Calculations on a (11-20)-oriented surface of ordered Hg0.5Zn0.5S0.5Se0.5 [P3m1, no. 156] (6.0 Å film) with PW91 yield an EA of 4.18 eV.
With HSE06@PBE, we obtain for a sheet of Mo2S3Te [Cm] (1 layer) a calculated VBM–CBM gap of 2.01 eV.
Calculations on a (100)-oriented surface of AuPS4 [I-4, no. 82] (9.8 Å film) with DFT (PBE) yield an EA of 5.23 eV.
With DFT-LDA, we obtain for LuNiP [F-43m, no. 216] (remark: doubtful: it includes the strain energy of another functional's geometry) a ΔEf of -1.04 eV atom⁻¹.
With r2SCAN+rVV10, we obtain for the (11-20) surface of SnGe3 [R3m] (8.3 Å film, hydrogen-capped) an EA of 3.58 eV.
Calculations on KLaZr2O6 [I-42m] with MS2 yield a CBM effective mass of 2.41 m_0.
Calculations on a (100)-oriented surface of CeCu2Ge2 [I4/mmm, no. 139] (8.2 Å film) with DFT (PBEsol) yield a ⟨dNN⟩ of 2.527 Å, a geometric slab thickness excluding atomic radii of 6.479 Å and a min. internuclear distance of 2.370 Å.
Calculations on an As dopant on an O site (next to 1 Si and 2 Ti) in O4SiTi [Pmn2_1, no. 31] (12.5% As) with DFT (PBE) yield a M_tot per cell of 1 Bohr magnetons and a largest on-site spin moment of 0.348 Bohr magnetons.
With DFT (PBEsol), we obtain for ordered PdSi0.25Ge0.75 [P2_1/m, no. 11] a density of states within about 0.4 eV of the Fermi energy of 0.276 states/eV per atom.
Calculations on an As dopant on a S site (site 3 of 3) in ordered SnS1.5Se0.5 [P3m1, no. 156] (1 in 12) with DFT-LDA (remark: doubtful: it includes the strain energy of another functional's geometry) yield a substitution energy of 1.78 eV.
With PBE+D3(BJ), we obtain for a two-dimensional (2D) nanosheet of PbSeTeZn [R3m, no. 160] (2 layers) a cleaving energy of 0.34 J/m2.
Calculations on a Se dopant on an I site (next to 6 Na) in ordered K0.25Na0.75I [Pm-3m, no. 221] (1 in 16) with optB88-vdW yield a M_tot per cell of 1 Bohr magnetons and a largest on-site spin moment of 0.738 Bohr magnetons.
Calculations on a neutral In vacancy (site 5 of 7) in In7GaN8 [P3m1] (48-atom cell) with PBE+D3 yield a M_tot per cell of 3.001 Bohr magnetons and a largest on-site spin moment of 0.652 Bohr magnetons.
With PET-OMAD-S (machine-learned potential), we obtain for a neutral Te-on-S antisite (site 2 of 6) in HgZn7S6Te2 [P3m1] (48-atom cell, from the pure elements) an E_form of 0.64 eV.
With PET-OMAD-S (machine-learned potential), we obtain for Zn substituting for Al in CuAlTe2 [I-42d] (1 in 8) a substitution energy of 0.15 eV.
With DFT-LDA, we obtain for Na2NbSbO6 [R3] a B0 of 86 GPa.
With vdW-DF-cx, we obtain for a sheet of Sb2Te3 [R-3m] (2 layers) an EA of 4.26 eV.
Calculations on a sheet of MoTe2 with PBE0@PBE yield an ionization potential of 5.33 eV.
With DFT (PBEsol), we obtain for a P dopant on a S site (site 4 of 4) in IrS2 [Pnma, no. 62] (1 in 32) an a of 19.64 Å, a lattice parameter b of 3.583 Å, a c lattice constant of 5.603 Å, a mean dopant-site bond length (CN = 3) of 2.338 Å and a volumetric strain based on volume per atom of -0.222 %.
With DFT (PBEsol), we obtain for a B dopant on a Ge site in CGe3Si4 [P-43m, no. 215] (1 in 12) a substitution energy of 0.00 eV.
With DFT (r2SCAN), we obtain for N substituting for O (site 1 of 2) in SiCO4 [C2221] (12.5% N) a calculated max. energy gap near EF of 4.121 eV and a calculated energy gap between occupied and unoccupied states of 2.143 eV.
With PET-OMat-S (machine-learned potential), we obtain for Al2Au2Pr [P4/nmm, no. 129] a V/N of 20.7 A^3/atom.
With SevenNet-l3i5+D3(BJ) (machine-learned potential), we obtain for a two-dimensional (2D) nanosheet of BiSb3Se4Te2 [Pm, no. 6] (1 layer) a cleaving energy of 0.41 J/m2.
Calculations on a (11-20)-oriented surface of Ag3Au [R-3m, no. 166] (5.9 Å film) with DFT (PBE) yield a vacuum work function of 4.37 eV.